Simulation summary

- InGaZnO$_{4}$ quenched into the amorphous state at 3 K ps⁻¹, In atom (with a share of the trapped electrons; neighbours O at 2.09, 2.13, 2.16, 2.23 and 2.38 Å; nearest metal In at 2.88 Å; 2.01 Å from the defect) at an O vacancy (charge 0; the missing O was bonded to 3 In; nearest metals In at 1.9 Å, In at 2.0 Å, In at 2.1 Å, Zn at 2.9 Å and Ga at 3.4 Å): DFT-r2SCAN (remark: not checked against measurements; a learned potential made the glass; with the core hole its sign may differ) initial-state In 1s core-level binding energy shift relative to the In average in the defect-free film 0.08 eV, initial-state chemical shift of the In 1s XPS binding energy from the same atom's defect-free value 0.47 eV